Simulation summary

O-doped asymmetric Σ75 (3 -4 0)/(2 -11 10) grain boundary (52.2°) in CsCl-type NiAl, lowest arrangement found, 4.88 solute atoms per nm²; DFT (r2SCAN) (remark: the solute changed the boundary's structure; a lower structure may exist); shortest oxygen-aluminum distance: 1.76 Å; ⟨V_Voronoi⟩ of solute O: 12.4 Å^3